Computed values

compound  symmetry  theory  minimum optical phonon frequency at q = 0 [cm^-1]
Mg3NiO4  Pm-3m  r2SCAN+U  226